Computed values

At the HSE06 ΔSCF on r2SCAN+rVV10 geometries level, an F atom (bonded to C; one of 2 alike) of intact adsorbed CF2 on bare amorphous InGaZnO4 (coverage 0.86 per nm²) (remark: its lab check passed, but had no case like this; one small patch, and a learned potential made the glass; at best metastable, as a reacted form is lower; a bond of the surface opens) shows a core-level F 1s binding energy (from the vacuum level of the adsorbate-free surface, calibrated to one measured line) of 691.29 eV.

At the r2SCAN level, substitutional Al on the Si site next to substitutional C on the O site in low quartz (SiO2) (charge state +1) (remark: such values missed their lab check) shows an initial-state Si 2p binding-energy shift from the perfect crystal (one atom 3.9 Å from the defect's centre) of 1.45 eV, an initial-state Si 2p binding-energy shift from the perfect crystal (one atom 4.0 Å from the defect's centre) of 1.37 eV and an initial-state O 1s binding-energy shift from the perfect crystal (one atom 4.4 Å from the defect's centre) of 1.18 eV.